At the WC level, a (110)-oriented surface of AlRbO₂ in I-42d, tetragonal (slab thickness = 15.8 Å) shows an ionisation energy of 4.42 eV.
According to HISS, the (10-10) surface of Mg5Zn in R32 (6.2 Å film) has a WF of 3.43 eV.
According to r2SCAN, neutral Zn on the Ga site (ZnGa) in GaZnAgSe₃ in Cm, monoclinic (36-atom supercell) has an average outward relaxation of the first-neighbor shell around the defect of 0.021 Å and a maximum host-atom displacement Δr_max of 0.075 Å.
According to optB88-vdW, a (110)-oriented surface of Mo₃Nb₂Ta in Amm2, orthorhombic (slab thickness = 7.8 Å) (remark: doubtful: it includes the strain energy of another functional's geometry) has a surface energy γ of 3.00 J m⁻².
At the r2SCAN+D3(BJ) level, the (100) surface of Mg2CdZn2Se5 in Imm2 (6.2 Å film) shows an ionisation energy of 6.05 eV.
According to HSE06, Al₆FeGe₂ in P-62m, hexagonal (remark: doubtful: it includes the strain energy of another functional's geometry) has a ΔH_f of 0.03 eV atom⁻¹.
At the optPBE-vdW level, Ga₂AgRh₂ in P4/mbm, tetragonal (remark: doubtful: it includes the strain energy of another functional's geometry) shows a ΔH_f of -0.41 eV atom⁻¹.
According to PBEsol, a (100)-oriented surface of BiSn₂Ga₂ in P4/mbm, tetragonal (slab thickness = 8.6 Å) has a surface energy γ of 0.47 J m⁻².